Simulation summary

3C-SiC (space group F-43m) with 1.56% of the C atoms replaced by Sn (7.6×10²⁰ cm⁻³), periodic dopants in the neutral charge state, lattice vectors of the r2SCAN-relaxed undoped host, spin-orbit effects omitted by LAK on r2SCAN geometries (remark: not checked against measurements) -> scattering potential of the dopant for conduction electrons (product of cell volume and r.m.s. matrix element, wave vector change 1.44 Å⁻¹, 0.00 eV from the band edge) 120 eV Å³
aqueous conversion of [Zn(C2H4O7P2)(H2O)3]²⁻ (distorted trigonal bipyramidal, singlet, ligand bound by 2 phosphoryl O, protonated at alcohol O) to [Zn(C2H5O7P2)(OH)(H2O)2]²⁻ (tetrahedral, singlet, ligand bound by 1 phosphoryl O, protonated at alcohol O and phosphoryl O), balanced by liquid water; ligand, in any protonation state: 1-hydroxyethane-1,1-diphosphonate by ωB97M-V/SMD//B3LYP-D4 with no outer waters (remark: not checked against measurements) -> standard Gibbs energy change (ΔG°, 25 °C) 11.5 kJ/mol